Crystal; Theory; Remark; W-Br bond length in the transition state (breaking bond) [Å]; Transition-state imaginary-mode wavenumber with immobile slab atoms, sign dropped [cm^-1]; net atomic Bader charges summed over the adsorbate in the transition state [e]; Zero-point vibrational energy correction to the forward reaction barrier [eV]
dissociation of adsorbed WBr5 into adsorbed WBr4 and Br on W(110); rev-vdW-DF2; "it probably has a faster way to split; further bonds break past the saddle"; 2.79; 14; -1.45; -0.01